1. monoclinic HfSi5N8 (Pm), Bi substitutional on Si (site 5 of 5), 1 in 15: GGA-PBEsol total magnetization of the cell 0.998 μ_B, largest local spin magnetic moment μ_spin 0.186 μ_B
2. M-type LuTaO4 (C2/c), W substitutional on Ta, 1 in 4: LAK total magnetization of the cell 1 μ_B, largest local spin magnetic moment μ_spin 0.773 μ_B
3. monoclinic HfZrTi2O8 (P2), Ta substitutional on Ti (site 2 of 2), 1 in 4: GGA-PBEsol total magnetization of the cell 0.999 μ_B, largest local spin magnetic moment μ_spin 0.297 μ_B
4. zinc-blende AlP (F-43m), neutral Al vacancy, 54-atom cell: PBE+D3 (remark: doubtful: the moment doesn't fit the electron count, so bands are partly filled on this k-mesh) total magnetization of the cell 1.25 μ_B, largest local spin magnetic moment μ_spin 0.099 μ_B
5. orthorhombic SnGeO4 (Cmmm), Cr substitutional on Ge, 1 in 4: GGA-PBE total magnetization of the cell 2 μ_B, largest local spin magnetic moment μ_spin 1.970 μ_B
6. ZnCr2O4 (I41/amd), N substituting for O, 1 in 16: GGA-PBE total magnetization of the cell 1 μ_B, largest local spin magnetic moment μ_spin 2.345 μ_B
7. rhombohedral ZnSnO3 (R3c), Bi substitutional on Sn, 1 in 8: GGA-PBE (remark: doubtful) total magnetization of the cell 0.925 μ_B
8. monoclinic In3GaAlAs5 (Cm), neutral As vacancy (next to 1 Al and 3 In), 30-atom cell: LAK (remark: doubtful) total magnetization of the cell 0.111 μ_B, largest local spin magnetic moment μ_spin 0.023 μ_B
9. trigonal ScInAl2N4 (P3m1), neutral N vacancy (next to 3 Al and 1 Sc), 32-atom cell: r²SCAN (remark: doubtful) total magnetization of the cell 0.123 μ_B, largest local spin magnetic moment μ_spin 0.024 μ_B
10. hexagonal NbCo3 (P63/mmc), vanadium substitutional on Nb, 25% V: WC total magnetization of the cell 0.001 μ_B, largest local spin magnetic moment μ_spin 0.000 μ_B
11. beta-MgCl2 (P-3m1), neutral Cl vacancy, under +1% of biaxial strain in the (0001) plane, 27-atom cell: r2SCAN+D3(BJ) total magnetization of the cell 1 μ_B, largest local spin magnetic moment μ_spin 0.040 μ_B
12. tetragonal K3NbO8 (I-42m), neutral K vacancy (12-fold site), 24-atom cell: r2SCAN+D3(BJ) total magnetization of the cell 1 μ_B, largest local spin magnetic moment μ_spin 0.093 μ_B
13. rhombohedral GeCrTe3 (R-3), neutral Cr vacancy, 30-atom cell: rev-vdW-DF2 (remark: doubtful: the moment doesn't fit the electron count, so bands are partly filled on this k-mesh) total magnetization of the cell 13.78 μ_B, largest local spin magnetic moment μ_spin 3.021 μ_B
14. rhombohedral Li2TaNbO6 (R3), neutral Ta vacancy, 40-atom cell: vdW-DF-C09 total magnetization of the cell 5 μ_B, largest local spin magnetic moment μ_spin 1.000 μ_B
15. monoclinic Cd3S2Se (C2), Bi substitutional on Se, 1 in 4: PBE+D3(BJ) (remark: doubtful) total magnetization of the cell 0.222 μ_B, largest local spin magnetic moment μ_spin 0.050 μ_B
16. MoS2, Cl substitutional on S in a sheet, 12.5% Cl: r²SCAN (remark: doubtful: the moment doesn't fit the electron count, so bands are partly filled on this k-mesh) total magnetization of the cell 0.520 μ_B, largest local spin magnetic moment μ_spin 0.184 μ_B
17. WMoS3Se (Cm), Fe substituting for Mo (next to 5 S and 1 Se), 1 in 4: r2SCAN+rVV10 total magnetization of the cell 2 μ_B, largest local spin magnetic moment μ_spin 2.380 μ_B
18. HfTi3O8 (Pm), F substituting for O (site 5 of 8), 1 in 16: GGA-PBEsol (remark: doubtful: the moment doesn't fit the electron count, so bands are partly filled on this k-mesh) total magnetization of the cell 0.767 μ_B, largest local spin magnetic moment μ_spin 0.246 μ_B
19. Ag2SiTeO6 (R3), Bi substituting for Si, 1 in 4: r²SCAN (remark: doubtful) total magnetization of the cell 1 μ_B
20. monoclinic Ga5Al2As7 (Cm), neutral interstitial As, 42-atom cell: r²SCAN (remark: doubtful: the moment doesn't fit the electron count, so bands are partly filled on this k-mesh) total magnetization of the cell 0.543 μ_B, largest local spin magnetic moment μ_spin 0.086 μ_B
21. monoclinic SiGe3O8 (C2), Cl substitutional on O (site 2 of 4), 12.5% Cl: GGA-PBE total magnetization of the cell 1 μ_B, largest local spin magnetic moment μ_spin 0.118 μ_B
22. NaLiClBr (R3m), neutral Br vacancy, 28-atom cell: SCAN total magnetization of the cell 1 μ_B, largest local spin magnetic moment μ_spin 0.019 μ_B
23. rhombohedral Sc2Te3 (R-3m), neutral Te vacancy (3-fold site), 35-atom cell: PBE+D3(BJ) (remark: doubtful) total magnetization of the cell 0.435 μ_B, largest local spin magnetic moment μ_spin 0.084 μ_B
24. rhombohedral BaSr2P2O8 (R-3m), neutral Sr vacancy, 26-atom cell: GGA-PBE total magnetization of the cell 2 μ_B, largest local spin magnetic moment μ_spin 0.219 μ_B